Q: What does r2SCAN give for a neutral Ti vacancy in TiMn2Al [Fm-3m] (32-atom cell) (remark: doubtful)?
A: The DOS within ~0.4 eV of E_F is 0.697 states/eV per atom, the spin polarisation of the electronic states near the Fermi level is -14.54 %, the net μ_spin per cell is 32.33 μB and the largest local magnetic moment (spin contribution) is 2.986 μB.